DFT results

the gas-phase dissociative electron attachment e⁻ + MoF4(NH2) → MoF4 + NH2⁻ was studied in B2GP-PLYP-D3(BJ)//ωB97X-D3(BJ) (remark: not checked against measurements), where its thermochemical threshold energy at 0 K equals 2.41 eV.

Within binary-encounter-Bethe (BEB) theory on Hartree-Fock orbitals with an ωB97M-V threshold, gaseous AlPhCl2 (name: dichloro(phenyl)aluminium) (remark: not checked against measurements) is found to have a total electron-impact ionization cross section at 70 eV of 20.6 Å², a total electron-impact ionization cross section at 100 eV of 19.9 Å², a total electron-impact ionization cross section at 200 eV of 15.5 Å², a total electron-impact ionization cross section at 500 eV of 8.99 Å² and a total electron-impact ionization cross section at 1000 eV of 5.42 Å².

A Si atom (bonded to 1 H at 1.62 Å and 3 Si at 2.34 to 2.37 Å; bonded to the added H; 1.9 Å into the Si from the Si/SiO2 interface at the channel's upper face) at interstitial H (charge +1; 0.9 Å into the Si from the Si/SiO2 interface at the channel's upper face) in a stack of Si(001)/SiO2/HfO2 stack was studied in HSE06 (remark: one small model of the interface), where its intrinsic-atomic-orbital (IAO) charge of Si (ground state) equals 0.12 e.

pristine NiSi(010) in the Pnma setting with b as the smallest lattice parameter was studied in PBEsol ΔSCF on r²SCAN+rVV10 geometries (remark: its lab check passed, but had no case like this; the thin slab distorts; the surface is metastable, as it has a lower form), where its core-level Si 2p3/2 binding energy (interior line, in the bulk, from the Fermi level, calibrated to one measured line) equals 99.77 eV.

A vacancy of O next to interstitial H in Si2N2O (Cmc21) (charge -2, spin 1/2, about C1 symmetry, nucleus: Si with 3 N at 1.79 to 1.83 Å and 1 Si at 2.29 Å, 2.29 Å from the atom with the most spin) was studied in PBEsol on HSE06 geometries, where its net spin on the atom (in its Voronoi cell) equals 0.219 electrons.

Within ωB97X-D3(BJ), the pre-reaction complex of the gas-phase oxidative addition Ru(C6H6) + CH3CH2I → Ru(C2H5)(C6H6)I (S = 1) is found to have a total Hirshfeld charge on the first reactant's atoms of -0.12 e and a net spin population on the first reactant's atoms of 1.84.

Within transition-state theory on rev-vdW-DF2//r²SCAN+rVV10 (no better than guessing on published processes), the initial uptake of bis(ethylcyclopentadienyl)ruthenium after the inhibitor (dimethylamino)trimethylsilane (100 Pa; a layer with a one-molecule gap in each cell wherever it stays, which leaves SiOCH with none) on Si(100)-(2×1), with one OH and one H on each dimer, and every OH on the same side of the row versus methylated amorphous SiO2 (a model of SiOCH), with 2.8 Si-CH3 and 1.4 OH per nm² (precursor at 10 Pa) (remark: this method missed its lab check on sticking probabilities; first steps on ideal surfaces, not a film's selectivity; one patch of a glass that a learned potential made; the slab may have a lower form; this approach missed its lab check on selectivity; uptake on SiOCH may be too high) is found to have a log10 of the uptake rate on hydroxylated Si over that on SiOCH (250 °C) of -15.3 and a log10 of the uptake rate on hydroxylated Si over that on SiOCH (350 °C) of -13.8.

Within rev-vdW-DF2, Ru(EtCp)2 adsorbed on Al-terminated RuAl(100) precovered with 4.3 C2H5 per nm² (cell cross-section 1.61 nm^2) is found to have a longest C-C bond length within the adsorbate of 1.53 Å and a longest Ru-C bond length within the adsorbate of 2.21 Å.

The reaction Zn-O + HF → Zn-F + H-O of one molecule with one Zn-O bond in amorphous InGaZnO4 (at one 1.99 Å bond picked for a low product, with the attacked Zn bonded to 4 O, and the leaving O to 1 Ga, 1 Zn and 1 In at angles of 100° and 116° to the bond) was studied in r²SCAN+rVV10 (remark: a learned potential made the glass; other bonds change too; the molecule falls apart with no barrier; includes a lasting rearrangement of the glass), where its zero-point correction to the reaction energy (from the free gas and the empty glass) equals 0.13 eV.

Within LAK on r²SCAN geometries, an O atom (bonded to 4 In; 3.37 Å from the defect) at an O vacancy holding one H (charge -1; as H on metal; the missing O was bonded to 2 In and 1 Ga; nearest metals In at 1.4 Å, In at 1.9 Å, Ga at 2.2 Å, In at 3.4 Å and In at 3.4 Å) in amorphous ternary oxide containing indium and gallium in a mole ratio of 2 to 1 (remark: such values missed their lab check; a learned potential made the glass; metals trap two of the electrons, and in HSE06 such forms are almost never as stable as charge +1) is found to have a quadrupole coupling C_Q of ¹⁷O of 1.90 MHz.

the gas-phase dissociative ionization e⁻ + TaFCl3 → TaCl3 + F⁺ + 2 e⁻ was studied in ωB97M-V//ωB97X-D3(BJ) (remark: not checked against measurements; a ground state's spin is unsure; spin-contaminated), where its thermochemical threshold energy at 0 K equals 23.23 eV.

a short-circuited Re(0001)/Hf0.5Zr0.5O2(001)/Re(0001) capacitor with a polar Pca2_1 film (8 cation monolayers, chemically ordered, hcp Re epitaxially strained to the ferroelectric, atomically sharp interfaces, monodomain, P referenced to the Fm-3m fluorite phase) was studied in RPBE on r²SCAN+rVV10 geometries (remark: the same calculation in HSE06 missed its lab check; the electrode is strained by up to 5.5%), where its electron barrier (interface that the polarization points away from) equals 1.48 eV, its electron barrier (interface that the polarization points toward) equals 2.04 eV, its hole barrier (interface that the polarization points away from) equals 2.70 eV and its hole barrier (interface that the polarization points toward) equals 2.14 eV.

a single O adatom on monolayer WSe2 was studied in r²SCAN+rVV10 (remark: this method missed its lab check on barriers; the saddle lies beneath the surface), where its hopping diffusion barrier in the easiest direction equals 2.374 eV.

Within r²SCAN+rVV10//PBE0-D3(BJ), the gas-phase reaction BHBr2 → BHBr + Br (remark: not checked against measurements) is found to have a reaction enthalpy at 298 K of 420.8 kJ/mol.

An ordered alloy with In substituting for 1 of 4 Ga atoms in GaN (P63mc, no. 186) (wurtzite-type, uncharged Ga3InN4 cell in space group P3m1 with full (0001) monolayers of In, [0001] tensile loading with all other stresses relaxed to zero) was studied in GGA-PBEsol (remark: not checked against measurements; earlier instabilities weren't tested), where its ideal tensile strength (first peak of the true stress) equals 31.1 GPa, its engineering tensile strain at the peak stress equals 14.3 % and its change in the ideal tensile strength from the pure host's equals -7.3 %.

Within r²SCAN on HSE06 geometries, Ge on Si's site next to interstitial Co in diamond cubic Si (Fd-3m) (charge +1, spin 1, about C2v symmetry, nucleus: Si with 3 Si at 2.35 Å and 1 Ge at 2.39 Å, 4.58 Å from the atom with the most spin, mean of 2 alike) is found to have a net spin on the atom (in its Voronoi cell) of 0.009 electrons.

Within transition-state theory on r²SCAN+rVV10, the reaction O-H* + Mo(NMe2)4 → O-Mo(NMe2)3* + HNMe2 (Mo(NMe2)4 = tetrakis(dimethylamido)molybdenum) on amorphous MoO3 surface bearing 4.1 OH groups per square nanometer, a model of the native oxide on Mo metal (10 Pa gas pressure, 1.46 nm² cell) (remark: this method missed its lab check on sticking probabilities; a higher saddle may lie on the way; a structure isn't fully relaxed; an unconfirmed saddle; one patch of a glass that a learned potential made) is found to have a Arrhenius activation energy of the reaction from the adsorbed state (250 °C) of 0.98 eV, a log10 of the prefactor of the reaction from the adsorbed state in s⁻¹ (250 °C) of 11.8, a log10 of the rate constant of the reaction from the adsorbed state in s⁻¹ (250 °C) of 2.4 and a log10 of the reaction probability per collision (250 °C) of 0.0.

the aqueous equilibrium [Al(H2O)6]³⁺ + C3H2O4²⁻ ⇌ [Al(C3H2O4)(H2O)4]⁺ + 2 H2O (ligand, in any protonation state: malonate) was studied in ωB97M-V/SMD//B3LYP-D4 with 12 explicit outer waters plus a DLPNO-CCSD(T) correction found without them (remark: the same calculation in ωB97M-V/SMD missed its lab check; the method's mean absolute error on like measurements is 2.3 log units), where its log10 of the binding constant at 25 °C equals 12.3.

Within ωB97M-V//ωB97X-D3(BJ), the gas-phase dissociative electron attachment e⁻ + Ga(dmae) → Ga + dmae⁻ (dmae: 2-dimethylaminoethoxo) (remark: not checked against measurements) is found to have a thermochemical threshold energy at 0 K of 2.65 eV.

Within r²SCAN ΔSCF on r²SCAN+rVV10 geometries, a Cl atom (in ClH2HfO2; bonded to Hf; accepting an H bond from O) of the adsorbed product of the step O-HfCl2(OH)* + H2O → O-HfCl(OH)2* + HCl (earlier: HfCl4 binds at O-H and loses Cl as HCl, then H2O replaces the grafted group's Cl with OH, releasing HCl) on silanol-terminated SiO2 (α-cristobalite, (101) face) with 4.9 single ≡Si–OH sites per nm² (adsorption density 0.61 nm⁻²) (remark: its lab check passed, but had no case like this; the product may have lower forms) is found to have a core-level Cl 2p3/2 binding energy (from the vacuum level of the adsorbate-free surface, calibrated to one measured line) of 204.93 eV.

C on O's site in free-standing monolayer BiOCl was studied in HSE06 (remark: such sites, shapes and spins missed their lab check), where its net spin moment (charge +2) equals 0.0 μB, its distance from the C atom to its nearest neighbour, O (charge +2) equals 1.26 Å, its Bader charge of the C atom (charge +2) equals 0.36 e, its net spin moment (charge +1) equals 1 μB, its distance from the C atom to its nearest neighbour, O (charge +1) equals 1.30 Å and its Bader charge of the C atom (charge +1) equals -0.02 e.

Within r²SCAN, ZnO (P63mc) with Y on 2.78% of the Zn sites (1.2×10²¹ cm⁻³) (periodic array of neutral dopants, at the undoped r2SCAN lattice, no spin-orbit coupling) (remark: not checked against measurements) is found to have a Fermi level above the conduction band edge of 1.194 eV.

Within rev-vdW-DF2, gaseous Ga(C7H13N2)(Me)2 (C7H13N2 has SMILES CN=C(C)C=C(C)[N-]C) (from the crystal with space group Pmmn, 2 formula units per primitive cell, hypothetical packing copied from the Al analogue) is found to have a dipole moment of 2.35 D, a lowest harmonic wavenumber of 19 cm-1, a mean Ga-N bond length of 1.986 Å and a mean Ga-C bond length of 1.985 Å.

the gas-phase dissociative electron attachment e⁻ + BMe2(NCO) → BMe(NCO)⁻ + CH3 was studied in PBE0-D3(BJ)//ωB97X-D3(BJ) (remark: not checked against measurements), where its thermochemical threshold energy at 0 K equals 3.83 eV.

The reaction Cu* + HCOOH(g) → Cu(HCOO)* + H* (on O) at a top Cu atom (originally bonded to 3 O) on (111)-oriented CuO with a clean surface (1.39 nm^2 surface supercell) was studied in RPBE//r²SCAN+rVV10 (remark: not checked against measurements; its electronic state is in doubt; r2SCAN+rVV10 distorts this crystal's cell), where its reaction energy of the ligand's uptake equals -0.97 eV.

Within ωB97M-V//ωB97X-D3(BJ), cleavage of the POI–I bond in gas-phase POI2 (remark: not checked against measurements) is found to have a bond dissociation energy at 0 K of 0.46 eV.

Within ωB97X-D3(BJ), gaseous Sn(SiH3)3⁻ (singlet, anion of: tris(silyl)tin) is found to have a Hirshfeld charge on the Sn atom of -0.23 e and a Hirshfeld charge on each silyl ligand of -0.26 e.

H2O adsorbed on AlN(0001), with OH on three in four of the top Al atoms and H2O on the rest (molecular adsorption, coverage 1.00 nm⁻²) was studied in r²SCAN+rVV10 (remark: the slab has an unscreened polarization field; the surface is metastable, as it has a lower form), where its deformation energy of the surface equals 2.14 eV, its deformation energy of the adsorbate equals 0.17 eV, its interaction energy of the deformed adsorbate and surface equals -3.14 eV, its nonlocal dispersion term of the adsorption energy equals -0.11 eV, its zero-point energy change on adsorption equals 0.14 eV and its highest harmonic wavenumber of the adsorbate equals 2920 cm-1.

Within transition-state theory on rev-vdW-DF2//r²SCAN+rVV10, the reaction [C5H7O2]* + HfCp2Cl2 → Cl* + [C5H7O2]Hf(C5H5)2Cl* (HfCp2Cl2 = dichlorobis(cyclopentadienyl)hafnium) at a full inhibitor layer of acetylacetone (enol) (bound by Hacac + OH* → C5H7O2* + H2O; 3.3 per nm²), less one molecule per cell, on amorphous HfO2 surface with an OH density of 6.7 nm⁻² (10 Pa gas pressure, 1.19 nm² cell) (remark: not checked against measurements; one patch of a glass that a learned potential made; with estimated vibrations) is found to have a Arrhenius activation energy of the reaction from the adsorbed state (250 °C) of 1.16 eV, a log10 of the rate constant of the reaction from the adsorbed state in s⁻¹ (250 °C) of 2.2, a log10 of the reverse rate constant in s⁻¹ (250 °C) of 8.2 and a log10 of the forward rate per site in s⁻¹, ignoring the reverse reaction (250 °C) of -6.8.

Within r²SCAN, an In atom (bonded to 6 O; to 5 O without the defect; 3.84 Å from the defect) at interstitial H (charge +1; as a hydroxyl; nearest metals Zn at 2.4 Å, Zn at 2.6 Å, In at 2.7 Å, In at 2.7 Å and In at 2.8 Å) in a-In–Ga–Zn–O with cation ratio In:Ga:Zn = 2:2:1 (remark: such values missed their lab check, which had only other elements; a learned potential made the glass) is found to have a quadrupole coupling C_Q of ¹¹⁵In of -270 MHz and a field-gradient asymmetry η of 0.79.

the H-transfer step from adsorbed CCHCCHO to the Ru(10-15) surface, CCHCCHO* → CCHCCO* + H* was studied in RPBE//rev-vdW-DF2, where its activation barrier from the adsorbed reactant equals 1.20 eV.

the gas-phase dissociation MgEtCl⁺ → MgCl + C2H5⁺ was studied in ωB97M-V//ωB97X-D3(BJ) (remark: not checked against measurements), where its dissociation energy at 0 K equals 1.94 eV.